{"compound": "Sn2(PO4)Cl", "space_group": "Ama2, No. 40", "method": "r²SCAN+rVV10", "decomposition energy per O2 released [eV per molecule]": 6.58, "first-step weight loss due to O2 release [%]": 17.4}